Simulation summary

Within r2SCAN meta-GGA, Y$_{6}$AtO$_{12}$ in R$\bar{3}$, #148 is found to have a minimum At–O interatomic distance of 2.09 Å and a minimum Y–O interatomic distance of 2.21 Å. Within r2SCAN+U, BaPuCl4 in C2/c is found to have a minimum Pu–Cl interatomic distance of 2.95 Å and a minimum Ba–Cl interatomic distance of 3.16 Å. MgZrIn2 in I4/mmm was studied in r2SCAN meta-GGA, where its first-neighbor distance r(In–In) equals 3.02 Å, its first-neighbor distance r(Mg–Mg) equals 3.02 Å and its minimum Zr–In interatomic distance equals 3.03 Å. InYbTlTe$_{3}$ in Cmcm, #63 was studied in r2SCAN+rVV10, where its minimum In–Te interatomic distance equals 2.77 Å, its minimum Yb–Te interatomic distance equals 3.16 Å and its minimum Tl–Te interatomic distance equals 3.51 Å. Within r2SCAN meta-GGA, TaRb$_{3}$O$_{4}$ in Pnma, #62 is found to have a minimum Ta–O interatomic distance of 1.85 Å and a minimum Rb–O interatomic distance of 2.76 Å. Zr3P2 in Pnma was studied in r2SCAN meta-GGA, where its minimum Zr–P interatomic distance equals 2.64 Å. Within r2SCAN meta-GGA, Co$_{8}$ZrMg$_{3}$ in R3m, #160 is found to have a first-neighbor distance r(Co–Co) of 2.41 Å, a minimum Mg–Co interatomic distance of 2.78 Å and a minimum Zr–Co interatomic distance of 2.84 Å. C$_{10}$H$_{10}$CuN$_{4}$O$_{6}$ in P2$_{1}$/c, #14 was studied in r2SCAN+rVV10, where its minimum O–H interatomic distance equals 0.97 Å, its minimum C–H interatomic distance equals 1.08 Å, its minimum C–O interatomic distance equals 1.24 Å, its first-neighbor distance r(N–N) equals 1.32 Å, its minimum C–N interatomic distance equals 1.33 Å and its minimum Cu–N interatomic distance equals 1.95 Å. Within r2SCAN meta-GGA, Co$_{7}$Fe$_{2}$Sc$_{3}$ in R$\bar{3}$m, #166 is found to have a first-neighbor distance r(Co–Co) of 2.39 Å, a minimum Fe–Co interatomic distance of 2.41 Å, a minimum Sc–Co interatomic distance of 2.81 Å and a minimum Sc–Fe interatomic distance of 2.84 Å. Ga$_{4}$PtY in P$\bar{1}$, #2 was studied in r2SCAN meta-GGA, where its minimum Pt–Ga interatomic distance equals 2.48 Å, its first-neighbor distance r(Ga–Ga) equals 2.52 Å and its minimum Y–Ga interatomic distance equals 2.93 Å. TlAs$_{4}$O$_{6}$I in P6/mmm, #191 was studied in r2SCAN+rVV10, where its minimum As–O interatomic distance equals 1.81 Å, its minimum Tl–O interatomic distance equals 3.12 Å and its minimum As–I interatomic distance equals 3.62 Å. Within r2SCAN meta-GGA, La$_{4}$Si$_{2}$O$_{7}$S$_{3}$ in I4$_{1}$/amd, #141 is found to have a minimum Si–O interatomic distance of 1.63 Å, a minimum La–O interatomic distance of 2.44 Å and a minimum La–S interatomic distance of 2.92 Å.